Calculated properties

compound, system, functional, result
saddle point for the gas-phase Sn(NH₂)Cl₃ + NH₃ → Sn(NH₂)₂Cl₂ + HCl protonolysis reaction, singlet reaction channel, ωB97X-D3(BJ), Sn-Cl distance (breaking bond) 3.27 Å; Sn-Cl Mayer bond order (breaking bond) 0.19; H-N distance (breaking bond) 1.43 Å; H-N Mayer bond order (breaking bond) 0.26; Sn-N distance (forming bond) 2.05 Å; Sn-N Mayer bond order (forming bond) 0.87
association complex formed by SnCl₂ and Ga(CH₃)₃ in the gas phase before they exchange ligands to yield Sn(CH₃)Cl and Ga(CH₃)₂Cl, spin multiplicity 1, ωB97X-D3(BJ), Sn-Cl distance (bond that the reaction breaks) 2.35 Å; Sn-Cl Mayer bond order (bond that the reaction breaks) 0.98; Ga-C distance (bond that the reaction breaks) 2.02 Å; Ga-C Mayer bond order (bond that the reaction breaks) 0.86; Sn-C distance (bond that the reaction forms) 2.85 Å; Sn-C Mayer bond order (bond that the reaction forms) 0.23
the transition state of the gas-phase ligand exchange SnCl4 + SiH(CH3)3 → SnHCl3 + SiCl(CH3)3, singlet path, ωB97X-D3(BJ), Sn-Cl distance (breaking bond) 2.51 Å; Sn-Cl Mayer bond order (breaking bond) 0.60; Si-H distance (breaking bond) 1.76 Å; Si-H Mayer bond order (breaking bond) 0.37; Sn-H distance (forming bond) 1.78 Å; Sn-H Mayer bond order (forming bond) 0.53
the product complex of the gas-phase ligand exchange Sn(CH3)2Cl2 + Al(CH3)3 → Sn(CH3)3Cl + Al(CH3)2Cl, singlet, ωB97X-D3(BJ), Sn-Cl distance (bond that the reaction breaks) 3.42 Å; Sn-Cl Mayer bond order (bond that the reaction breaks) 0.09; Al-C distance (bond that the reaction breaks) 5.48 Å; Al-C Mayer bond order (bond that the reaction breaks) 0.00; Sn-C distance (bond that the reaction forms) 2.12 Å; Sn-C Mayer bond order (bond that the reaction forms) 1.07